Simulation summary

* Mg substituting for Co at the coincidence interface of Si-terminated CoSi2(111) with Ta-terminated WC-type TaN(0001), solute substitution for Co at a distance of 1.4 Å from the interface plane, one solute per 0.86 nm², 7:12 surface-cell coincidence, 10.9° rotation, strain on TaN -2.2% and -2.2%: r²SCAN (remark: not checked against measurements; an idealized interface, with no sites tried inside the TaN) segregation energy from its most stable form, off the lattice sites beside an empty Co site, in bulk CoSi2 (negative if bound) -0.91 eV